DFT results

Compound  Case  Functional  Remark  Reaction energy from separated reactants to separated products [eV]
Si dangling bond (two Si and one O back bonds) near the interface of HfO$_2$ on Si(001) with a SiO$_2$ interlayer  0.5 Å into the Si from interface 4, the lower (001) face of Si against SiO2, total charge 0, reaction: Si-H + HF → Si-F + H2  RPBE  one path at one site in one model; not checked against measurements  -1.13
a Si dangling bond (backed by two O and one Ge) near the interface of SiO2 on Ge(001)  1.1 Å into the amorphous SiO2 from interface 2, total charge 0, reaction: Si• + HF → Si-F + H  r²SCAN  one path at one site in one model; not checked against measurements  -0.56